DFT results

optB88-vdW gives ordered HfSe1.5Te0.5 [C2/m] an electronic density of states near the Fermi level (within about 0.4 eV) of 0.149 states/eV per atom.